First-principles data

We ran r²SCAN on a neutral Sr vacancy in SrAgCrSe3 [P21/m] (24-atom cell, from the pure elements) and found that its defect formation energy is 5.27 eV. We ran GGA-PBEsol on Se substituting for O (4-fold site) in RhPt2ZnO6 [Cmmm] (1 in 18) and found that its average DOS within approximately ±0.4 eV of the Fermi level is 0.303 states/eV per atom, its spin polarisation of the electronic states near the Fermi level is -13.75 %, its net spin magnetisation per cell is 1.169 Bohr magnetons and its max. atomic spin moment ms is 0.281 Bohr magnetons. When Al₅P₄Sb (100) [I4̄] (17.7 Å film) is calculated with r²SCAN, the E_vac − E_VBM is 5.19 eV. When ScGaO3 [C2/c] is calculated with TM, the computed bandgap energy is 3.59 eV.